Calculations on BHN(CH3)2(a) → N(CH3)2(a) + BH(a) on the molybdenum (111) surface with rev-vdW-DF2 yield a B-N separation at the saddle point for the dissociating bond of 2.22 Å, a magnitude of the imaginary vibrational wavenumber at the saddle point, slab kept rigid of 193 cm⁻¹, a transition-state net Bader charge of the adsorbate of -0.94 e and an E_ZPE(TS) − E_ZPE(IS) of -0.06 eV. Calculations on the aqueous cleavage of the Si-N bond of SiF3-NHSiH3 (a cluster model of silicon nitride) by HF with H3O⁺ (3 further explicit waters, etchant at 1 mol/L, its parts already together, associative path) with ωB97M-V/C-PCM//B3LYP-D4 (remark: this method missed its lab check) yield a relative Gibbs energy of the pre-reactive complex (25 °C, separated reactants as zero) of 39.1 kJ/mol, a ΔG(INT1, adduct) at 25 °C relative to separated reactants of 51.9 kJ/mol and a relative Gibbs energy of the adduct INT2 (25 °C, separated reactants as zero) of -24.2 kJ/mol. Calculations on the reaction B-O + NH3 → B-NH2 + H-O of one molecule with one B-O bond in amorphous Si30B8O72 (borosilicate glass, 4 B : 15 Si) (min. found across such bonds) with r2SCAN on r2SCAN+rVV10 geometries (remark: the same calculation in r2SCAN+rVV10 missed its lab check on reaction energies; the glass is a bond-switching model) yield an E(product) − E(empty glass) − E(free molecule) of -0.47 eV. With ωB97M-V//ωB97X-D3(BJ), we obtain for gaseous ZrCpCl (name: chloro(cyclopentadienyl)zirconium) (remark: a ground state's spin is unsure) an energy of the relaxed anion relative to the anion at the neutral geometry of -0.06 eV.